Task: estimate the r2SCAN result for Ta solute at the (10-12)[1-210] symmetrical tilt grain boundary in hcp Ru (substitutional at a Ru site 1.3 Å from the GB plane, one solute per 0.69 nm²) (remark: this method missed its lab check).
Answer: impurity segregation energy with respect to the substitutional position in bulk Ru (negative = attractive) -0.23 eV